Calculated properties

## bare TiN(100), surface Ti atom (bonded to 5 N, and to N of the adsorbate; level with the adsorbate-free surface's top heavy atom; one of 2 alike) beside the adsorbed product of the step SiMe2(NMe2)2 → SiMe2(NMe2)* + NMe2*, coverage 0.86 per nm²
r2SCAN ΔSCF on r2SCAN+rVV10 geometries results
remark: its lab check passed, but had no case like this; its calibration, in a metal, may not carry over; the product may have lower forms
binding energy E$_{b}$ of the titanium 2p3/2 level with respect to the Fermi energy after calibration to one experimental line: 454.99 eV